Computed values

tetragonal strontium gold germanide SrAu2Ge2 (I4/mmm, #139) by r2SCAN → ab-plane electron-phonon resistivity at 300 K 19.22 micro-ohm cm, c-axis ρe-ph at 300 K 46.12 micro-ohm cm, electron-phonon coupling constant λ 0.840, mean free path of electrons at 300 K 5.407 nm
Cu5Ag (P-6m2) by r2SCAN → ab-plane electron-phonon resistivity at 300 K 2.821 micro-ohm cm, c-axis ρe-ph at 300 K 2.981 micro-ohm cm, electron-phonon coupling constant λ 0.189, mean free path of electrons at 300 K 27.23 nm
tetragonal Ti-Nb-In compound TiNbIn2 (P4/mmm, #123) by r2SCAN → ab-plane electron-phonon resistivity at 300 K 15.09 micro-ohm cm, c-axis ρe-ph at 300 K 18.48 micro-ohm cm, electron-phonon coupling constant λ 0.253, mean free path of electrons at 300 K 10.04 nm
trigonal Pt-Au-In compound PtAuIn2 (P-3m1, #164) by r2SCAN → ab-plane electron-phonon resistivity at 300 K 6.250 micro-ohm cm, c-axis ρe-ph at 300 K 15.93 micro-ohm cm, electron-phonon coupling constant λ 0.394, mean free path of electrons at 300 K 14.67 nm
AlB2P3 (P3m1), at 10 GPa by PBEsol → ab-plane electron-phonon resistivity at 300 K 71.19 micro-ohm cm, c-axis ρe-ph at 300 K 147.9 micro-ohm cm, electron-phonon coupling constant λ 0.486, mean free path of electrons at 300 K 4.403 nm
tetragonal Y-Sc-Cd-Ag compound YScCdAg (P4mm, #99) by PBEsol (remark: doubtful) → ab-plane electron-phonon resistivity at 300 K 37.20 micro-ohm cm, electron-phonon coupling constant λ 0.466, mean free path of electrons at 300 K 3.213 nm
tetragonal Pt-Cd-Cu compound Pt2CdCu (P4mm, #99), with the lattice vectors of Pt2AuCu by r2SCAN → ab-plane electron-phonon resistivity at 300 K 4.884 micro-ohm cm, electron-phonon coupling constant λ 0.219, mean free path of electrons at 300 K 16.26 nm
WNi6In (P4/mmm) by r2SCAN → ab-plane electron-phonon resistivity at 300 K 44.53 micro-ohm cm, c-axis ρe-ph at 300 K 62.00 micro-ohm cm, electron-phonon coupling constant λ 0.290, mean free path of electrons at 300 K 4.191 nm